Computed values

Q: What does PET-MAD-S 1.6 (machine-learned potential) give for GaAlNP (R3m, #160) (remark: without LO-TO splitting)?
A: The top zone-centre optical mode is 653 1/cm.